First-principles data

Compound & Symmetry & Functional & Result \\
\hline
ScIn4Cl7 & C2/m & r2SCAN+rVV10 & b-axis hole effective mass 1.1 mₑ; hole effective mass along a direction 17° from [101] 3.2 mₑ; hole mass 22° off the c-axis 26 mₑ \\
beta-NbH & - & r²SCAN & interband contribution to ε2 at 3 eV 16; interband contribution to ε2 at 5 eV 9.9 \\
LaYNi2Si4 & Amm2 & r²SCAN & Vzz(La) 5.70 ×10²¹ V/m²; asymmetry parameter of the electric field gradient at La 0.59; magnitude of CQ(La) 28.4 MHz; highest La NQR frequency 5.85 MHz; Vzz(Y) 2.21 ×10²¹ V/m²; asymmetry parameter of the electric field gradient at Y 0.60 \\
Ca3AgGa2 & Cmmm & r²SCAN & rigidity modulus 22.9 GPa; Young's modulus E 58.1 GPa; Poisson's ratio ν 0.27; density 4.15 g/cc; bulk modulus 41.8 GPa; universal elastic anisotropy index 1.9 \\
C12H12O3 & P-1 & r2SCAN+rVV10 & ΔE_hull 193 meV atom⁻¹; cohesive energy 5.02 eV atom⁻¹; density 1.44 g/cc \\
Pa8ZrS17 & C2/m & r²SCAN & 6d orbital population per Pa atom (occupied states) 2.4; 5f orbital population per Pa atom (occupied states) 1.8; centroid of the occupied Pa 5f PDOS (EF = 0) -1.45 eV; 4d orbital population per Zr atom (occupied states) 2.7; 3p orbital population per S atom (occupied states) 4.4; centroid of the occupied S 3p PDOS (EF = 0) -4.09 eV \\
Y3Ru3Ge2Si & P-62m & r²SCAN & Vzz(Y) -1.64 ×10²¹ V/m²; asymmetry parameter of the electric field gradient at Y 0.20; Vzz(Ru) 7.54 ×10²¹ V/m²; asymmetry parameter of the electric field gradient at Ru 0.08; magnitude of CQ(Ru) 83.9 MHz; highest Ru NQR frequency 25.1 MHz \\
CsKGeSeS2 & C2/m & HSE & theoretical minimum direct energy gap 3.14 eV; bandgap calculated with spin–orbit coupling (SOC) 2.92 eV \\